{"compound": "RaSr₂F₆", "space_group": "I4/mmm", "method": "PET-MAD-S 1.6+D3(BJ) (machine-learned potential)", "arithmetic mean of the Voigt and Reuss shear moduli [GPa]": 28.62, "Hill-averaged Young's modulus [GPa]": 73.94, "c11 [GPa]": 96.12, "c12 [GPa]": 42.89, "c13 [GPa]": 40.96, "c33 [GPa]": 91.21}
{"compound": "CuGaGe", "space_group": "F4̄3m", "system": "(110) face, 6.1 Å thick layer", "method": "HSE06", "computed E_gap [eV]": 0.00}
{"compound": "BaSrCuAsO", "space_group": "Pm", "method": "MACE-MPA-0 (machine-learned potential)", "bulk modulus B [GPa]": 52}
{"compound": "SrInSnH", "space_group": "P3m1", "method": "r2SCAN", "c44 [GPa]": 25.89, "polycrystalline Poisson's ratio ν (Hill average)": 0.217, "speed of sound (longitudinal, polycrystalline) [km/s]": 3.750, "S-wave velocity of the polycrystalline material [km/s]": 2.255, "Debye temperature ΘD from the average sound velocity [K]": 254.5}
{"compound": "Ti₃Ru₂NiGa₂Al", "space_group": "Amm2", "method": "r2SCAN", "DOS within ~0.4 eV of EF [states/eV per atom]": 0.612}
{"compound": "V6WMo", "space_group": "Amm2", "method": "PBEsol", "DOS within ~0.4 eV of EF [states/eV per atom]": 1.254}
{"compound": "TaFe₄Al₃", "space_group": "P4/mmm", "system": "neutral Ta antisite on the Al site (next to 5 Al, 8 Fe and 1 Ta), 32 atoms/cell", "method": "r2SCAN", "remark": "doubtful: the cells may be in different spin or electronic states, so their differences needn't come from the stated change", "DOS within ~0.4 eV of EF [states/eV per atom]": 0.590, "degree of spin polarisation around EF [%]": -31.82, "total magnetization of the cell [Bohr magnetons]": 13.6}
{"compound": "Pd2P2O7", "space_group": "C2/c", "system": "Au substituting for Pd (site 2 of 2), 1 in 8", "method": "PET-OMat-S (machine-learned potential)", "substitutional energy [eV]": 1.03}
{"compound": "Zn₂Al₇", "space_group": "P3̄1m", "method": "LDA", "DOS within ~0.2 eV of EF [states/eV per atom]": 0.346}
{"compound": "Mg₅ZnO₆", "space_group": "R32", "system": "In-for-Zn substitution, 1 in every 4 substituted", "method": "HSE06", "computed widest gap in the density of states around EF [eV]": 3.929, "computed occupied-unoccupied gap [eV]": 0.000}
{"compound": "MnNi₃Se₄", "space_group": "P4̄3m", "method": "MACE-MPA-0 (machine-learned potential)", "bulk modulus B [GPa]": 44}
{"compound": "ZnCd3Hg2O6", "space_group": "Cm", "method": "BEEF-vdW", "E_form [eV atom⁻¹]": -0.83}